Computed values

Crystal  Case  Functional  Remark  Zn 2p3/2 core-electron binding energy (CEBE) from the adsorbate-free substrate's vacuum level on a scale anchored to one measured line [eV]
(0001) face of wurtzite-structure ZnO after hydroxylation, carrying 5.6 OH bridges per nm²  surface Zn atom (bonded to 3 O, and to C of the adsorbate; 1.1 Å below the adsorbate-free surface's top heavy atom) beside reacted GaMe3 (split into C2H6Ga (on O) and CH3 (on Zn)), coverage 0.92 per nm²  HSE06 ΔSCF on r²SCAN+rVV10 geometries  its lab check passed, but had no case like this; the slab has an unscreened polarization field; the slab's own field lowers the top's lines by roughly 0.2 eV against the substrate's; its calibration, in a metal, may not carry over; other products may be lower  1023.74
bare amorphous InGaZnO4  surface Zn atom (bonded to 4 O; 1.7 Å below the adsorbate-free surface's top heavy atom) beside intact adsorbed SiH3(NiPr2), coverage 0.86 per nm²  PBEsol ΔSCF on r²SCAN+rVV10 geometries  its lab check passed, but had no case like this; one small patch, and a learned potential made the glass; partly dissociated, with a bond stretched by over 18%; its calibration, in a metal, may not carry over; at best metastable, as a reacted form is lower; a bond of the surface opens  1027.09